Computed values

Q: What does rev-vdW-DF2 give for SiCl4 adsorbed on Ni-terminated δ-Ni2Si(100) (axes b < a < c) precovered with 3.8 SiCl per nm² (1.05 nm² cell)?
A: The smallest bond length between Cl of the adsorbate and Ni of the surface is 2.31 Å and the longest chlorine-silicon bond length in the adsorbate is 2.09 Å.

Task: estimate the r2SCAN+rVV10 result for clean NiO(100) with adsorbed SiH2Cl2 (not dissociated, surface concentration 0.73E14 cm-2) (remark: no Hubbard U).
Answer: shortest Cl_ads–Ni_surf bond distance 2.33 Å, shortest Si_ads–O_surf bond distance 1.68 Å, largest Δr(Si–Cl) upon adsorption 0.279 Å and largest Δr(Si–H) upon adsorption 0.003 Å